First-principles data

LDA run on ZrTa2Ir2Ga2 (R-3m) (remark: doubtful: it includes the strain energy of another functional's geometry) finished: formation energy per atom = -0.51 eV per atom